tetragonal Th₂NBiO (I-4m2, tetragonal), (1 0 0) surface plane, thickness t = 8.1 Å by mBEEF (remark: doubtful: it includes the strain energy of another functional's geometry) → surface energy σ 1.17 J m⁻²